Computed values

* In3AlAsSb3 (Pm): MACE-MPA-0 (machine-learned potential) (remark: without LO-TO splitting) highest zone-center phonon frequency 300 cm⁻¹